First-principles data

Formula	Space group	System	Functional	Remark	Result
Si-I	-	substitutional Ag atom complexed with an interstitial H atom, charge +1, spin 1/2, about C1 symmetry, nucleus: Si with 4 Si at 2.35 to 2.36 Å, 3.74 Å from the atom with the most spin	r²SCAN on HSE06 geometries	-	net spin on the atom (in its Voronoi cell) 0.031 electrons
cubic Nb	Im-3m, #229	Si replacing Nb at the peak of the γ-surface path for a 1/2[1-11] displacement on (110)	PBEsol on r²SCAN geometries	not checked against measurements	segregation energy (on the site nearest the fault plane, negative if bound) -0.174 eV